We ran RPBE ΔSCF on r2SCAN+rVV10 geometries on a surface Ti atom (bonded to 5 N, and to O of the adsorbate; 0.1 Å above the adsorbate-free surface's top heavy atom; one of 2 alike) beside intact adsorbed SO2 on bare TiN(100) (coverage 0.86 per nm²) (remark: its lab check passed, but had no case like this) and found that its titanium 2p3/2 core-electron binding energy shift (ΔCEBE) from the same level in the substrate is 0.51 eV.
When a surface Ti atom (bonded to 5 O and H; 0.8 Å below the adsorbate-free surface's top heavy atom) beside intact adsorbed SiH3(NiPr2) on bare anatase TiO2(101) (coverage 0.86 per nm²) is calculated with PBEsol ΔSCF on r2SCAN+rVV10 geometries (remark: its lab check passed, but had no case like this; less sure, as electrons probably drifted into a level that the hole pulls down; less sure for a transition metal in a compound), the titanium 2p3/2 core-electron binding energy shift (ΔCEBE) from the same level in the substrate is -0.15 eV.